- bare NiSi (010) substrate (Pnma axes, b < a, c), surface Ni atom (bonded to 4 Si, and to N of the adsorbate; 0.4 Å above the adsorbate-free surface's top heavy atom) beside intact adsorbed HfCp(NMe2)3, 0.44 nm⁻² coverage: PBEsol ΔSCF on r²SCAN+rVV10 geometries (remark: its lab check passed, but had no case like this; the thin slab distorts; the surface is metastable, as it has a lower form) Ni 2p3/2 core-level shift with respect to the substrate line -0.65 eV
- uncovered (111) face of nickel, surface Ni atom (bonded to 9 Ni, and to 2 C and Mo of the adsorbate; 0.1 Å above the adsorbate-free surface's top heavy atom) beside reacted Mo(CO)6 (split into C5MoO5 (on Ni) and CO (on Ni)), 1.20 nm⁻² coverage: PBEsol ΔSCF on r²SCAN+rVV10 geometries (remark: its lab check passed, but had no case like this; other products may be lower; about the mean of a spin-split line) Ni 2p3/2 core-level shift with respect to the substrate line 0.07 eV